Task: estimate the PET-OMat-S (machine-learned potential) result for Cd3 Ni3 Te4 (Pm) (-0.8% biaxial strain parallel to (010)).
Answer: volume per atom 23.7 Å^3/atom